First-principles data

r²SCAN on r²SCAN+rVV10 geometries run on slab model of the orthorhombic Pca21 Hf₀.₅Zr₀.₅O₂ (010) surface (free-standing, 6 cation layers), polar axis c, Hf and Zr in alternate planes, 2×1 cell, bare, doped with 1 Ge for Hf per 53 Å² cell, dopants in the outermost cation layer (remark: the same calculation in r2SCAN+rVV10 missed its lab check) finished: segregation energy of germanium relative to the middle of the film, negative if favourable = -0.620 eV per Ge